DFT results

compound	symmetry	case	functional	remark	result
orthorhombic In2Al2PAs3	Amm2, #38	-	GLLB-SC	-	computed VBM–CBM gap 1.79 eV
monoclinic Sb8Te3Se2S7	Pm, #6	-	PET-MAD-S 1.6+D3(BJ) (machine-learned potential)	-	G_VRH 10.28 GPa; polycrystalline Young's modulus (Hill) 26.95 GPa; highest zone-center phonon frequency of the computed cell 319.6 cm^-1; E_mix (ref. Sb8Se5S7 and Sb8Te5S7, both Pm) 1.529 meV/atom; Poisson's ratio (Hill) 0.311
orthorhombic ZrTiSi2 (100) surface	Pmn21, #31	t_film = 7.4 Å	PBEsol	-	specific surface energy 2.08 J m-2
tetragonal Tl2AlInSe4	I-42m, #121	-	r2SCAN	doubtful: the cell and its end members may not have kept one structure	E_mix (ref. TlInSe2 and TlAlSe2, both I4/mcm) 2.974 meV/atom
triclinic Cu2Al5	P-1, #2	-	LDA	-	lattice parameter a 2.718 angstrom; lattice parameter b 6.057 angstrom; unit cell dimension c 6.512 angstrom
monoclinic Sc2TaNbO8	P2, #3	-	PBE	-	CBM effective mass 1.94 m_e
hexagonal InGaS2	P-6m2, #187	neutral hydrogen in an interstitial position, supercell size: 32 atoms, reference: pure elements	LDA	doubtful: it includes the strain energy of another functional's geometry	ΔEf 1.01 eV
tetragonal LaTi2TaO8	I-4m2, #119	gallium replacing titanium (site 1 of 2), sublattice concentration 1/6	PBE	doubtful	M_tot per cell 0.993 μ_B
ScTaO4	I41md	-	PBEsol	-	volume per atom 11.8 Å³/atom
orthorhombic MoRuAl4	Cmmm, #65	-	PBE	-	lattice parameter a 4.548 angstrom; lattice parameter b 8.532 angstrom; unit cell dimension c 4.564 angstrom; density 5.720 g/cm^3; mean distance to the closest neighbouring atom 2.646 angstrom; smallest interatomic separation 2.643 angstrom
α-CaH2	-	neutral hydrogen self-interstitial, simulation box of 24 atoms	PBE	-	M_tot per cell 1 μ_B; maximum spin magnetic moment on a single atom 0.071 μ_B
Ga3TeSeS	-	sheet	PBE	-	computed VBM–CBM gap 1.68 eV
trigonal In9AlGa2Te3Se9	P31m, #157	-	PBE0	-	computed VBM–CBM gap 1.84 eV
rhombohedral ScInN2	R-3m, #166	titanium replacing indium, biaxial ε∥ = +1.6% in (0001) ({111} in cubic indices), 25% Ti	PBEsol	-	lattice parameter a 3.300 angstrom; unit cell dimension c 15.15 angstrom; ⟨d⟩ from the doped site to its 6 NNs 2.222 angstrom; relative change in volume per atom -1.689 %
hexagonal WCr2P3	P-6m2, #187	-	PBEsol	-	ΔHf -0.57 eV atom⁻¹
trigonal SiC	P3m1, #156	neutral silicon self-interstitial, simulation box of 40 atoms	PBEsol	-	largest displacement magnitude among host-lattice atoms 0.190 angstrom
YScInN3	-	(010)-oriented slab, slab thickness of about 7 Å, indexed in the ordered cell, Y atoms nearest the surface replaced with La	PBEsol	-	CBM depth below vacuum 2.29 eV
trigonal SnGe6Si	P3m1, #156	neutral tin vacancy, supercell size: 32 atoms, reference: pure elements	PBEsol	-	ΔEf 1.63 eV
tetragonal Si3Ge	P-4m2, #115	-	PET-MAD-S 1.6 (machine-learned potential)	-	θD^el 490.2 K
AgAl	P-6m2	(11-20) surface, 8.9 Å film	PBE	-	specific surface energy 0.85 J m-2
hexagonal SiGe (11-20) surface	P-6m2, #187	H-capped slab of thickness 11.7 Å	PBE	-	CBM depth below vacuum 3.42 eV
tetragonal In3GaTe4	I422, #97	-	PBE	-	density 5.994 g/cm^3; mean distance to the closest neighbouring atom 3.031 angstrom; lattice parameter a 8.452 angstrom; unit cell dimension c 7.172 angstrom; mean In–neighbor distance (4 nearest neighbors) 3.090 angstrom; mean Ga–neighbor distance (4 nearest neighbors) 3.569 angstrom
orthorhombic Fe2Co3Mn3	Pmmm, #47	-	PBE	doubtful	lattice parameter a 3.500 angstrom; lattice parameter b 3.506 angstrom; unit cell dimension c 7.052 angstrom; density 8.698 g/cm^3; mean distance to the closest neighbouring atom 2.474 angstrom; mean Mn–neighbor distance (12 nearest neighbors) 2.484 angstrom
tetragonal LaSiGeNbO8	I-4m2, #119	-	r2SCAN	doubtful	CBM effective mass 3.02 m_e